crystal, space group, system, functional, remark, result, measured
rhombohedral VFeF6, R-3, under biaxial strain of +2% in the (0001) plane, DFT (r2SCAN), -, largest local spin magnetic moment μ_spin 4.099 μ_B, -
tetragonal SnGe3Te8, P-4, -, DFT (LDA), doubtful: it includes the strain energy of another functional's geometry, enthalpy of formation 0.04 eV per atom, -
tetragonal WPtAl, P4/nmm, -, DFT (PBEsol), doubtful, ωp ∥ c 3.476 eV, -
cubic LiTaIrAl, F-43m, -, Hartree-Fock, -, calculated smallest direct gap 7.130 eV, -
monoclinic Rb3Cr3Te5S, Cm, -, DFT (r2SCAN), -, ω_max(Γ) of the simulation cell 254.0 cm-1; largest local spin magnetic moment μ_spin 3.222 μ_B; mixing enthalpy with respect to R3m RbCrS2 and R3m RbCrTe2 32.02 meV/atom, -
cubic SrO2, Pa-3, -, DFT (LDA), -, enthalpy of formation -2.16 eV per atom, SrO2 (I4/mmm): formation enthalpy = -641.42 kJ/mol (298 K)
rhombohedral Cd5S3SeTe, R3m, -, MACE-MPA-0 (machine-learned potential), -, enthalpy of formation -0.59 eV per atom, -
tetragonal Rb2BaPtO4, I-4m2, -, DFT (PBEsol), -, "near-Fermi-level density of states (DOS, window half-width ≈ 0.2 eV) 1.353 states/eV per atom; isotropic shear modulus μ (Hill approximation) 21.78 GPa; modulus of elasticity (Hill average) 58.08 GPa; elastic stiffness c11 116.2 GPa; elastic stiffness c12 82.32 GPa; elastic stiffness c13 23.39 GPa", -